Calculations on the (100) face of As3IrNi3Se5 in P1 (slab: large) with BEEF-vdW, on RPBE's structures yield an adsorption energy of H by BEEF-vdW of 0.06 eV. Calculations on the (001) face of Ag9AlRu10Sc10Zr5 in I4 (slab: large) with BEEF-vdW, on RPBE's structures yield an adsorption energy of H by BEEF-vdW of -0.21 eV, an adsorption energy of CO by BEEF-vdW of -0.53 eV and an adsorption energy of H less that of CO by BEEF-vdW of 0.32 eV. Calculations on the (111) face of platinum silicide (PtSi2) in P21/c (slab: large) with BEEF-vdW, on RPBE's structures yield an adsorption energy of H by BEEF-vdW of -0.51 eV, an adsorption energy of CO by BEEF-vdW of -0.68 eV and an adsorption energy of H less that of CO by BEEF-vdW of 0.17 eV. Calculations on the (111) face of niobium silicide (NbSi) in Cmcm with BEEF-vdW, on RPBE's structures yield an adsorption energy of H by BEEF-vdW of 0.11 eV.